Q: What does DFT (r2SCAN) give for Sc on Hf's site next to a vacancy of O in HfZrO4 (Pc) (on the O site with 2 Hf + 2 Zr neighbours at a mean 2.19 Å, net spin 1 μB at charge 0 and 0 μB at charge -1, in a metastable form at charge 0) (remark: the host also self-traps holes; such barriers missed their lab check, and real ones can be far lower)?
A: The classical capture barrier from the configuration-coordinate curves (hole capture at charge -1) is 1.82 eV and the Marcus capture barrier (hole capture at charge -1) is 1.82 eV.

Q: What does harmonic transition-state theory on optB88-vdW//rev-vdW-DF2 give for the reaction Si3H8* → SiH3SiH2SiH2* + H* on Si-terminated IrSi(011) (axes b < a < c) precovered with 2.5 CH2CHCH2 per nm² (1.57 nm² cell) (remark: the same calculation in rev-vdW-DF2 missed its lab check on clean surfaces' barriers; the layer rearranges into a higher form than its reference, and a lower one may exist; an adsorbate has partly split; an adsorbed state may be short-lived; the saddle has no imaginary mode on a rigid slab; the saddle is mainly another motion than the bond's breaking)?
A: The log10 of the backward rate constant in s⁻¹ (300 °C, per site at unit coverages) is 1.1.

Q: What does PBEsol ΔSCF on HSE06 geometries give for a Ga atom (bonded to 4 O at 1.80 to 1.92 Å; 4.8 Å from the defect's centre; 3.7 Å into the amorphous InGaZnO4 from the interface) at an O vacancy with added N (charge +5; 0.5 Å into the amorphous InGaZnO4 from the interface) in a stack of amorphous SiO2 on amorphous InGaZnO4 (remark: atoms' shifts narrowly missed their lab check; one small model of the interface; includes a wider rearrangement of the stack; an unsure alignment; atoms move off their sites; the passivant doesn't stay bonded at the defect)?
A: The core-level Ga 2p binding-energy shift (relative to the mean line inside the amorphous InGaZnO4 without the defect) is 0.36 eV, the initial-state part of the Ga 2p shift (relative to the mean line inside the amorphous InGaZnO4 without the defect) is 0.37 eV and the final-state (screening) part of the Ga 2p shift (relative to the mean line inside the amorphous InGaZnO4 without the defect) is -0.01 eV.

Q: What does RPBE on rescaled rev-vdW-DF2 geometries give for subsurface O interstitial at the Sc-terminated ScSi(010) surface (axes c < a < b, the most weakly bound atom of an adsorbed layer of 10.3 O atoms/nm² (6 per cell), with the others left on the surface, most stable site 2.15 to 4.3 Å deep) (remark: the same calculation in rev-vdW-DF2 missed its lab check on pure metals; a whole plane shifted sideways, so it may depend on the slab's size; reference state: metastable, as a structure with a displaced host atom lies lower)?
A: The energy relative to O on the surface is 0.77 eV.

Q: What does HSE06-D3(BJ) give for the band of the antisymmetric Si-Cl stretch of Cl bonded to Si (2 modes per cell) at the reacting site after the step O-SiMe3* + SiCl4 → O-SiCl3* + SiMe3Cl (earlier: SiMe3(NMe2) binds at O-H and loses NMe2 as HNMe2) on α-cristobalite SiO2(101) with 4.9 single silanols per nm² (1.6 nm² cell) (remark: the product may have lower forms)?
A: The mean length of the stretching bonds is 2.022 Å.

Task: estimate the transition-state theory on ωB97M-V//r2SCAN+rVV10 with a CCSD(T) cluster correction result for the reaction GeH3SiH3(g) + H* → SiH3* + GeH4(g) (exchange with a surface group; the two bonds swap partners) at a surface Ge atom on H-covered Ge(111) (1.25 nm² cell) (remark: not checked against measurements).
Answer: log10 of the rate of crossing the barrier in s⁻¹ (from the gas at 1 Torr, per free site, 300 °C) -17.3, log10 of the rate of crossing the barrier in s⁻¹ (from the gas at 1 Torr, per free site, 400 °C) -14.3, log10 of the rate of crossing the barrier in s⁻¹ (from the gas at 1 Torr, per free site, 500 °C) -12.1, log10 of the rate constant of crossing the barrier in s⁻¹ (from the adsorbed state, 300 °C) -8.9, log10 of the rate constant of crossing the barrier in s⁻¹ (from the adsorbed state, 400 °C) -5.7 and log10 of the rate constant of crossing the barrier in s⁻¹ (from the adsorbed state, 500 °C) -3.3

Q: What does HSE06 on r2SCAN+rVV10 geometries give for wz-AlN:Li,Ti with 8.33% Li and 16.7% Ti as percentages of all cation sites (stress-free, one quasi-random Al36Ti8Li4N48 cell, uniform polarization reversal through the layered hexagonal structure)?
A: The theoretical band gap (at the transition state) is 2.24 eV.

Q: What does DFT (r2SCAN) give for silicon replacing hafnium (Si(Hf)) in HfO₂ (Pca2₁) (net spin 1 μB at charge -1 and 0 μB at charge -2)?
A: The mass-weighted displacement ΔQ between the charge states (-1/-2) is 2.44 amu^½ Å and the largest displacement of an atom between the charge states (-1/-2) is 0.17 Å.

Task: estimate the LAK on r2SCAN geometries result for an O atom (bonded to 1 In and 2 Ga; 2.40 Å from the defect) at interstitial H (charge -1; as H on metal; nearest metals In at 1.7 Å, Ga at 2.6 Å, In at 2.7 Å, Ga at 2.8 Å and Zn at 2.8 Å) in amorphous oxide with a metal composition of In:Ga:Zn = 1:4:1 (remark: such values missed their lab check; a learned potential made the glass; usually not the lowest form at this charge).
Answer: quadrupole coupling C_Q of ¹⁷O 5.29 MHz

Task: estimate the DFT (r2SCAN) result for a single H atom inserted into amorphous W₆₄B₂₀N₁₆ (mean over cells, at the highest saddle of the easiest endless path) (remark: a learned potential made the glass).
Answer: distance from H to the nearest host atom 1.80 Å and coordination number of H 3.7

Q: What does B3LYP-D4/C-PCM with no outer waters give for [RhCl(OH)(H₂O)₄]+ in water (octahedral, singlet)?
A: The bond length from Rh to Cl is 2.319 Å, the bond length from Rh to hydroxide is 1.967 Å, the shortest bond length from Rh to water is 2.056 Å and the longest bond length from Rh to water is 2.139 Å.

Task: estimate the DFT-PBEsol result for diffusion of the pair of substitutional P and a vacancy on Al sites along the Σ5 (310)[001] symmetric tilt grain boundary in CsCl-type RhAl (remark: not checked against measurements).
Answer: migration barrier (along [001]) 1.57 eV

Task: estimate the r2SCAN+rVV10//rev-vdW-DF2 result for CH₂NH* → CH₂N* + H* on Si/Ti-terminated Ti₅Si₃(0001) (remark: not checked against measurements; run without spin, with rev-vdW-DF2's change with spin added; the program warned about an electronic state).
Answer: reaction energy (each species adsorbed separately) -1.67 eV

Task: estimate the DD-PBE0 on HSE06 geometries result for the hydrogen-calcium pair (Hᵢ–Ca(Y)) in bixbyite Y₂O₃ (charge -1, spin 1/2, on the Y site with 6 O at a mean 2.28 Å, about C1 symmetry, nucleus: Y with 6 O at 2.24 to 2.33 Å and 1 H at 2.32 Å, 2.32 Å from the atom with the most spin) (remark: this charge is never the stable one).
Answer: net spin on the atom (in its Voronoi cell) -0.005 electrons

Q: What does r2SCAN+rVV10//rev-vdW-DF2 give for CH₃CH₂CH₂ on Al-terminated Ni₂Al₃(101̄1) (remark: the same calculation in rev-vdW-DF2 missed its lab check)?
A: The formation energy (against CH4(g) and H2(g)) is 1.19 eV.

Q: What does DFT (r2SCAN) give for O at a vacancy of Os near Os on Al's site in Os₂Al₃ (I4/mmm) (replacing one 4e Al atom) (remark: not checked against measurements)?
A: The formation energy relative to that of off-center O on Al's site, at the 4e Al site is -0.81 eV.

Q: What does PBEsol ΔSCF on r2SCAN+rVV10 geometries give for an O atom (in NO2; bonded to N, and to Cu of the surface; one of 2 alike) of reacted HNO3 (split into NO2 (on Cu) and OH (on Cu)) on clean Cu(111) surface (coverage 1.14 per nm²) (remark: other products may be lower)?
A: The core-level O 1s binding energy (from the Fermi level, calibrated to one measured line) is 531.69 eV.

Task: estimate the PBEsol on HSE06 geometries result for antimony replacing nitrogen (Sb(N)) in AlN (charge +1, spin 1/2, about C3v symmetry, nucleus: Al with 4 N at 1.85 to 1.95 Å and 1 Al at 2.61 Å, 4.73 Å from the atom with the most spin, mean of 3 alike) (remark: the sign means little, as η is near 1).
Answer: quadrupole coupling eQVzz/h of ²⁷Al -7.03 MHz

Q: What does DD-RSH-CAM give for B on Zn's site in zinc-blende ZnS (F-43m)?
A: The distance from the B atom to its nearest neighbour, S (charge +1) is 1.98 Å, the displacement of the B atom from the lattice site (charge +1) is 0.01 Å, the distance from the B atom to its nearest neighbour, S (charge 0) is 1.88 Å, the displacement of the B atom from the lattice site (charge 0) is 0.75 Å, the distance from the B atom to its nearest neighbour, S (charge -1) is 1.89 Å and the displacement of the B atom from the lattice site (charge -1) is 1.14 Å.

Task: estimate the r2SCAN on HSE06 geometries result for technetium replacing titanium (Tc(Ti)) in tetragonal SrTiO₃ (I4/mcm) (charge +1, spin 1, about C1 symmetry, nucleus: Ti with 6 O at 1.89 to 2.01 Å, 3.91 Å from the atom with the most spin) (remark: hardly checked against measurements for such a metal; some of the distortion may be the host's own; in a test radical the isotropic part was over 25% off the all-electron value).
Answer: isotropic ⁴⁷Ti hyperfine coupling a 0.89 MHz and axial ⁴⁷Ti hyperfine coupling b (A∥ = a + 2b) -0.12 MHz

Q: What does r2SCAN ΔSCF on r2SCAN+rVV10 geometries give for a Si atom (in a molecule with no bond to the surface; bonded to 3 O and C) of intact adsorbed Si(nPr)(OMe)3 on NH₂/NH-terminated β-Si₃N₄(0001) with 6.0 NH₂ nm⁻² and 6.0 NH nm⁻² (coverage 0.67 per nm²) (remark: not checked against measurements)?
A: The core-level Si 2p3/2 binding-energy shift (relative to Si bonded to 3 O and C in gaseous Si(nPr)(OMe)3) is -0.48 eV, the initial-state part of the Si 2p3/2 shift (relative to Si bonded to 3 O and C in gaseous Si(nPr)(OMe)3) is 0.31 eV and the final-state (screening) part of the Si 2p3/2 shift (relative to Si bonded to 3 O and C in gaseous Si(nPr)(OMe)3) is -0.79 eV.

Q: What does rev-vdW-DF2 give for an ordered monolayer of the amine C10H6F17N (R-NH2 → RNH2*, R = 1H,1H,2H,2H-perfluorodecyl) on bare Pd(111) (3.05 molecules per nm², 1 per cell) (remark: this kind of calculation missed its lab check; r2SCAN+rVV10's magnetism here may be an artefact; such tilts were far too large)?
A: The tilt of the tails from the surface normal is 46 degrees.

Q: What does ωB97M-V//ωB97X-D3(BJ) give for the gas-phase dissociation CoCl2(thf)⁺ → CoCl2⁺ + THF (thf: tetrahydrofuran) (remark: not checked against measurements)?
A: The dissociation energy at 0 K is 2.83 eV.

Q: What does RPBE//r2SCAN+rVV10 give for the ligand transfer F* + Ga(NMe2)3 → NMe2* + GaF(NMe2)2, which hands NMe2 to a top Al atom (originally bonded to 2 O and 2 F) on fluorinated α-Al2O3(0001), with 10.2 F per nm² (1.37 nm² cell) (remark: r2SCAN+rVV10 missed its lab check on barriers; a higher saddle may lie on the way; a lower path may exist; the saddle may be that of another motion; the starting site has a lower form)?
A: The activation barrier (from the adsorbed state) is 1.12 eV, the transition-state energy (relative to the separated reactants) is 0.98 eV, the reverse barrier (from the adsorbed products) is 1.20 eV and the overall barrier (largest rise from any state to a later one, desorption included) is 1.12 eV.

Q: What does RPBE//rev-vdW-DF2 give for the reaction Ti(CH3)Cl3* → Ti(CH2)Cl3* + H* on Al-terminated γ-TiAl(110) precovered with 6.6 C2H5 per nm² (1.37 nm² cell) (remark: the surface itself rearranges; the layer rearranges into a higher form than its reference, and a lower one may exist; may include a further rebuilding of the surface; it binds differently on the clean surface)?
A: The energy of the transition state less that on the clean surface, both relative to the gas is 3.60 eV.

Task: estimate the rev-vdW-DF2//r2SCAN+rVV10 result for SiMe3(NMe2) adsorbed on a free monolayer of MoSe2 (coverage 0.66 per nm², intact) (remark: not checked against measurements).
Answer: adsorption energy (negative if bound) -0.51 eV

Q: What does hybrid DFT (HSE06) give for the selenium-germanium pair (Se(Si)–Ge(Si)) in Si (net spin 1 μB at charge +1 and 0 μB at charge 0)?
A: The transition level above valence band (+1/0) is 0.92 eV and the transition level below conduction band (+1/0) is 0.22 eV.

Q: What does HSE06 at r2SCAN's lattice give for Mg on Si's site in 4H-SiC (P63mc) (4H polytype, charge +1, C3v symmetry, local vibrational mode: the highest of 3, mostly of atoms other than the defect's Mg, 2-fold degenerate, in a phonon gap) (remark: its lab check passed, but had no case like this)?
A: The harmonic wavenumber is 662 cm-1.

Q: What does LAK on r2SCAN geometries give for an O atom (bonded to 3 Zn at 1.87 to 1.91 Å) in a-InZnO (In:Zn = 1:3) (defect-free, quenched sample 7) (remark: such values missed their lab check; a learned potential made the glass)?
A: The quadrupole coupling C_Q of ¹⁷O is 3.91 MHz.

Q: What does DFT (r2SCAN) give for the hydrogen-vacancy pair (Hᵢ–v(Cd)) in CdTe (charge -1, atom: Te with 3 Cd at 2.78 to 2.79 Å, 2.6 Å from the defect)?
A: The Bader charge of Te (ground state) is -0.54 e and the change in the Bader charge of Te (from the perfect crystal) is 0.06 e.

Q: What does DFT (LDA) give for Ce-substituted perovskite SrHfO₃ (1 Ce on Hf sites per 8 formula units) (stress-free, space group P-1, pseudocubic axes a ≤ b ≤ c, single domain at 0 K and fixed strain) (remark: the same calculation in r2SCAN+rVV10 missed its lab check)?
A: The mean static permittivity is 29.1, the static permittivity along a is 32.2, the static permittivity along b is 27.2 and the static permittivity along c is 28.1.

Q: What does HISS give for near-interface oxygen vacancy in a-La₂O₃/a-SiO₂ (4.1 Å into the amorphous La2O3 from interface 1, at a site bonded to 4 La) (remark: one site in one model; shallow levels aren't counted; a nearby site is lower; a lower state of another sort isn't counted; a lower structure may be missing)?
A: The stable charge with the Fermi level at the VBM of amorphous La2O3 is 2 e and the stable charge with the Fermi level at the CBM of amorphous La2O3 is 0.00 e.